harmonic transition-state theory on rev-vdW-DF2 predicts that the reaction Ru(cymene)* + O* → Ru(cyclo[C(CH(CH2)(CH3))CHCHC(CH3)CHCH])* + OH* on Ru(10-15) (cymene: p-cymene) (remark: this method missed its lab check on barriers) has a log10 of the forward reaction rate per site in s⁻¹ at unit coverages and 200 °C of -2.4, a log10 of the forward reaction rate per site in s⁻¹ at unit coverages and 300 °C of 0.3, a log10 of the forward reaction rate per site in s⁻¹ at unit coverages and 400 °C of 2.1 and a log10(k_rev/s⁻¹) at 300 °C, per site at unit coverages of 0.2.
harmonic transition-state theory on RPBE//rev-vdW-DF2 predicts that the reaction MoOCl4* + SiH3* → MoOCl3* + SiH3Cl* on Si-terminated hexagonal MoSi2(10-11) (remark: close to its periodic image, so may depend on the cell's size; only an estimate, as no saddle converged; further bonds break past the saddle) has a log10 of the forward reaction rate per site in s⁻¹ at unit coverages and 200 °C of -5.9, a log10 of the forward reaction rate per site in s⁻¹ at unit coverages and 300 °C of -2.7, a log10 of the forward reaction rate per site in s⁻¹ at unit coverages and 400 °C of -0.4 and a log10(k_rev/s⁻¹) at 300 °C, per site at unit coverages of -6.1.
harmonic transition-state theory on optB88-vdW//rev-vdW-DF2 predicts that the CH₃OH + F → CH₃O + HF reaction with all species adsorbed on Rh(111) (remark: the same calculation in rev-vdW-DF2 missed its lab check on barriers; a lower minimum lies just before the saddle) has a log10 of the forward reaction rate per site in s⁻¹ at unit coverages and 200 °C of 12.4, a log10 of the forward reaction rate per site in s⁻¹ at unit coverages and 300 °C of 12.6 and a log10 of the forward reaction rate per site in s⁻¹ at unit coverages and 400 °C of 12.7.
harmonic transition-state theory on RPBE//rev-vdW-DF2 gives *MoO₂F₂ → *MoO₂F + *F over Mo(321) (remark: it probably has a faster way to split) a 200 °C forward rate constant, log10(k/s⁻¹) of 10.9, a 300 °C forward rate constant, log10(k/s⁻¹) of 11.3, a 400 °C forward rate constant, log10(k/s⁻¹) of 11.6, a log10(k_rev/s⁻¹) at 300 °C, per site at unit coverages of 2.8 and a log10 of the fraction of gas-phase collisions with the surface that lead to reaction at 300 °C of 0.0.
harmonic transition-state theory on rev-vdW-DF2 gives the CCC_ad → C2_ad + C_ad step on the Si-terminated PtSi(011) slab (bulk cell with b < a < c) (remark: this method missed its lab check on barriers; the surface itself rearranges; the barrier may be too low, as DFT didn't follow the whole path) a 200 °C forward rate constant, log10(k/s⁻¹) of -14.4, a 300 °C forward rate constant, log10(k/s⁻¹) of -9.5 and a 400 °C forward rate constant, log10(k/s⁻¹) of -6.0.
harmonic transition-state theory on r²SCAN+rVV10//rev-vdW-DF2 predicts that the reaction Al(CH3CH(CH2)CH3)3F* → Al(CH3CH(CH2)CH3)3* + F* on Al/Rh-terminated RhAl(110) (remark: the same calculation in rev-vdW-DF2 missed its lab check on barriers) has a 200 °C forward rate constant, log10(k/s⁻¹) of 0.7, a 300 °C forward rate constant, log10(k/s⁻¹) of 2.7, a 400 °C forward rate constant, log10(k/s⁻¹) of 4.2 and a log10(k_rev/s⁻¹) at 300 °C, per site at unit coverages of 7.0.
harmonic transition-state theory on rev-vdW-DF2 predicts that the reaction Rh(CO)* → Rh* + CO* on Si-terminated MnP-type RhSi(011) (axes b < a < c) (remark: this method missed its lab check on barriers) has a 200 °C forward rate constant, log10(k/s⁻¹) of -0.5, a 300 °C forward rate constant, log10(k/s⁻¹) of 1.8, a 400 °C forward rate constant, log10(k/s⁻¹) of 3.4 and a log10(k_rev/s⁻¹) at 300 °C, per site at unit coverages of 9.6.
harmonic transition-state theory on rev-vdW-DF2 gives the elementary step Al(CH₃CH(CH₂)CH₃)Cl₂* → CH₃CH(CH₂)CH₃* + AlCl₂* on Al₃Ti(110) with Al termination (remark: this method missed its lab check on barriers; the saddle has no imaginary mode on a rigid slab) a 200 °C forward rate constant, log10(k/s⁻¹) of 7.5, a 300 °C forward rate constant, log10(k/s⁻¹) of 8.3, a 400 °C forward rate constant, log10(k/s⁻¹) of 8.9, a log10(k_rev/s⁻¹) at 300 °C, per site at unit coverages of 10.7 and a log10 of the fraction of gas-phase collisions with the surface that lead to reaction at 300 °C of 0.0.
harmonic transition-state theory on optB88-vdW//rev-vdW-DF2 gives the reaction Ti(CH2)Cl3* → TiCl3* + CH2* on Si-terminated C49-TiSi2(021) (axes a < c < b) (remark: the same calculation in rev-vdW-DF2 missed its lab check on barriers) a 200 °C forward rate constant, log10(k/s⁻¹) of 8.3, a 300 °C forward rate constant, log10(k/s⁻¹) of 9.1 and a 400 °C forward rate constant, log10(k/s⁻¹) of 9.6.
harmonic transition-state theory on RPBE//rev-vdW-DF2 gives the reaction AlCpCl* → Al(Cp)* + Cl* on Al-terminated RuAl(100) a 200 °C forward rate constant, log10(k/s⁻¹) of 10.5, a 300 °C forward rate constant, log10(k/s⁻¹) of 10.9 and a 400 °C forward rate constant, log10(k/s⁻¹) of 11.1.
harmonic transition-state theory on rev-vdW-DF2 predicts that the reaction Ir(Me-amd)* + O* → Ir* + CH3NC(CH3)(O)NCH3* on Ir(111) (Me-amd: N,N'-dimethylacetamidinate) (remark: this method missed its lab check on barriers; the saddle is only one stage's, and another may be higher; DFT didn't follow the whole path) has a log10 of the forward reaction rate per site in s⁻¹ at unit coverages and 200 °C of -5.8, a log10 of the forward reaction rate per site in s⁻¹ at unit coverages and 300 °C of -3.0, a log10 of the forward reaction rate per site in s⁻¹ at unit coverages and 400 °C of -1.0 and a log10(k_rev/s⁻¹) at 300 °C, per site at unit coverages of 9.0.
harmonic transition-state theory on r²SCAN+rVV10//rev-vdW-DF2 gives the reaction SiI2N(C(CH3)(NCH3))(CH3)* → SiIN(C(CH3)(NCH3))(CH3)* + I* on Si-terminated CoSi2(111) (remark: the same calculation in rev-vdW-DF2 missed its lab check on barriers) a 200 °C forward rate constant, log10(k/s⁻¹) of 11.0, a 300 °C forward rate constant, log10(k/s⁻¹) of 11.3, a 400 °C forward rate constant, log10(k/s⁻¹) of 11.5 and a log10(k_rev/s⁻¹) at 300 °C, per site at unit coverages of 6.2.